Calculated properties

When rock-salt ZnO (Fm-3m) is calculated with PBE, the highest Gamma-point phonon wavenumber of the calculated cell is 433.8 cm^-1.
When Li2 Nb1 O6 Ta1 (R3) is calculated with PBEsol, the highest Gamma-point phonon wavenumber of the calculated cell is 894.7 cm^-1.
We ran PET-OMat-S+D3(BJ) (machine-learned potential) on K1 Na2 Nb3 S9 (P3m1) and found that its highest Gamma-point phonon wavenumber of the calculated cell is 477.6 cm^-1.
We ran MACE-MPA-0 (machine-learned potential) on Hf1 O12 Pb4 Ti2 Zr1 (Imm2) and found that its highest Gamma-point phonon wavenumber of the calculated cell is 786.2 cm^-1 and its enthalpy of mixing ΔH_mix from the Amm2 end members Pb2ZrTiO6 and Pb2HfTiO6 is 1.258 meV per atom.